Computed values

compound; symmetry; case; method; result; lab value
GaAgMg2Se3S; Cm, No. 8; -; DFT-r2SCAN; "E_onset (α = 10 μm⁻¹) 3.115 eV; R at 589 nm 19.91 %; refractive index at 589 nm 2.611; k at 589 nm 0.013; refractive index at 193 nm 2.518; k at 193 nm 1.541"; -
CsICl6; R-3m, No. 166; -; DFT-PBEsol; "E_onset (α = 10 μm⁻¹) 2.318 eV; R at 589 nm 25.96 %; refractive index at 589 nm 3.077; k at 589 nm 0.009; refractive index at 193 nm 1.341; k at 193 nm 0.000"; -
W3TeO12; R-3, No. 148; -; DFT-HSE06; "E_onset (α = 10 μm⁻¹) 3.688 eV; R at 589 nm 19.00 %; refractive index at 589 nm 2.545; k at 589 nm 0.000; refractive index at 193 nm 1.565; k at 193 nm 1.615"; -
Al4Mg4CaSrN8; P1, No. 1; -; DFT-r2SCAN; "E_onset (α = 10 μm⁻¹) 3.966 eV; R at 589 nm 15.16 %; refractive index at 589 nm 2.275; k at 589 nm 0.000; refractive index at 193 nm 2.205; k at 193 nm 1.079"; -
BaN3Br; P21/m; -; DFT-PBEsol; "E_onset (α = 10 μm⁻¹) 4.386 eV; R at 589 nm 13.60 %; refractive index at 589 nm 2.168; k at 589 nm 0.000; refractive index at 193 nm 2.044; k at 193 nm 0.933"; -
Al2Ga2BP5; Cm, No. 8; -; DFT-PBEsol; "E_onset (α = 10 μm⁻¹) 2.976 eV; R at 589 nm 32.61 %; refractive index at 589 nm 3.661; k at 589 nm 0.063; refractive index at 193 nm 1.296; k at 193 nm 2.878"; -
GaInTe3; Cmc21, No. 36; -; HSE06+D3(BJ); "E_onset (α = 10 μm⁻¹) 1.968 eV; R at 589 nm 36.18 %; refractive index at 589 nm 3.903; k at 589 nm 0.651; refractive index at 193 nm 1.428"; -
zinc-blende ScN; F-43m; -; DFT-r2SCAN; "E_onset (α = 10 μm⁻¹) 3.019 eV; R at 589 nm 21.20 %; refractive index at 589 nm 2.707; k at 589 nm 0.000; refractive index at 193 nm 2.790; k at 193 nm 2.568"; ScN (Fm-3m): refractive index 2.46
ScNbO4; Cmcm; -; DFT-HSE06; "E_onset (α = 10 μm⁻¹) 6.191 eV; R at 589 nm 9.998 %; refractive index at 589 nm 1.925; k at 589 nm 0.000; refractive index at 193 nm 2.765; k at 193 nm 0.312"; -
chalcopyrite CdGeP2; -; -; DFT-r2SCAN; "E_onset (α = 10 μm⁻¹) 2.108 eV; R at 589 nm 40.17 %; refractive index at 589 nm 4.412; k at 589 nm 0.452; refractive index at 193 nm 1.534; k at 193 nm 2.471"; refractive index 3.15 (chalcopyrite, at 10600 nm)
Pb5SnO8; P2/m, No. 10; -; DFT-r2SCAN; "E_onset (α = 10 μm⁻¹) 2.794 eV; R at 589 nm 21.46 %; refractive index at 589 nm 2.723; k at 589 nm 0.093; refractive index at 193 nm 2.109; k at 193 nm 1.582"; -
Zn4AlIn3N4O4; P1; -; DFT-PBEsol; "E_onset (α = 10 μm⁻¹) 2.289 eV; R at 589 nm 18.46 %; refractive index at 589 nm 2.421; k at 589 nm 0.416; refractive index at 193 nm 2.069; k at 193 nm 1.095"; -
HgCu2GeTe2S2; Fmm2, No. 42; -; TASK; "E_onset (α = 10 μm⁻¹) 1.551 eV; R at 589 nm 32.16 %; refractive index at 589 nm 3.153; k at 589 nm 1.159; refractive index at 193 nm 2.150; k at 193 nm 1.542"; -
AlGa2BiN4; Ama2, No. 40; -; DFT-r2SCAN; "E_onset (α = 10 μm⁻¹) 1.901 eV; R at 589 nm 34.88 %; refractive index at 589 nm 3.496; k at 589 nm 1.123; refractive index at 193 nm 2.174; k at 193 nm 1.835"; -
SnTeO5; C2/c, No. 15; -; DFT-r2SCAN; "E_onset (α = 10 μm⁻¹) 3.026 eV; R at 589 nm 13.56 %; refractive index at 589 nm 2.159; k at 589 nm 0.107; refractive index at 193 nm 1.992; k at 193 nm 0.294"; -
Ru2OsP12; P1; -; DFT-HSE06; "E_onset (α = 10 μm⁻¹) 2.531 eV; R at 589 nm 38.14 %; refractive index at 589 nm 4.230; k at 589 nm 0.013; refractive index at 193 nm 2.574; k at 193 nm 3.044"; -
RbC3O3; C2/m; neutral He interstitial, 28-atom cell; DFT-r2SCAN; "E_onset (α = 10 μm⁻¹) 1.273 eV; R at 589 nm 42.51 %; refractive index at 589 nm 1.021; k at 589 nm 1.737; refractive index at 193 nm 1.321; k at 193 nm 0.042"; -
W3MoS4Se4; Pm, No. 6; -; r2SCAN+D3(BJ); "E_onset (α = 10 μm⁻¹) 1.953 eV; R at 589 nm 38.50 %; refractive index at 589 nm 4.195; k at 589 nm 0.545; refractive index at 193 nm 1.909; k at 193 nm 2.424"; -
Li4HfTi3Rh4Pb4; P-43m; -; LAK; "E_onset (α = 10 μm⁻¹) 1.522 eV; R at 589 nm 55.88 %; refractive index at 589 nm 4.914; k at 589 nm 3.094; refractive index at 193 nm 1.399; k at 193 nm 2.211"; -
HfO2; Pbcn, No. 60; -; DFT-PBEsol; "E_onset (α = 10 μm⁻¹) 5.350 eV; R at 589 nm 14.86 %; refractive index at 589 nm 2.255; k at 589 nm 0.000; refractive index at 193 nm 2.864; k at 193 nm 1.557"; HfO2 (phase not stated): refractive index 1.95 (infrared)
Al3Ru; P42/mnm, No. 136; -; r2SCAN-L; "E_onset (α = 10 μm⁻¹) 1.139 eV; R at 589 nm 43.84 %; refractive index at 589 nm 4.312; k at 589 nm 1.579; refractive index at 193 nm 1.340; k at 193 nm 2.614"; -
arsenopyrite-type RhP2; -; -; DFT-HSE06; "E_onset (α = 10 μm⁻¹) 1.821 eV; R at 589 nm 41.53 %; refractive index at 589 nm 4.510; k at 589 nm 0.703; refractive index at 193 nm 1.984; k at 193 nm 2.429"; -
Ag4CaSrGe2S8; P222, No. 16; -; EV93; "E_onset (α = 10 μm⁻¹) 2.851 eV; R at 589 nm 22.18 %; refractive index at 589 nm 2.780; k at 589 nm 0.021; refractive index at 193 nm 2.225; k at 193 nm 1.698"; -
Ag3FrS2; P-3m1, No. 164; -; DFT-r2SCAN; "E_onset (α = 10 μm⁻¹) 2.844 eV; R at 589 nm 17.34 %; refractive index at 589 nm 2.427; k at 589 nm 0.000; refractive index at 193 nm 1.296; k at 193 nm 0.924"; -